DFT results

Within DD-PBE0 on HSE06 geometries, O on C's site in 3C-SiC (space group F-43m) (3C polytype, charge +1, spin 1/2, about Td symmetry, nucleus: C with 4 Si at 1.89 Å, 5.53 Å from the atom with the most spin, mean of 8 alike) (remark: the cell is far too small for this state) is found to have an isotropic HFCC for ¹³C of 13.5 MHz, an anisotropic ¹³C HFC A_aniso (A∥ = A_iso + 2A_aniso) of 0.01 MHz and a net unpaired spin inside the atomic Voronoi polyhedron of 0.002 electrons.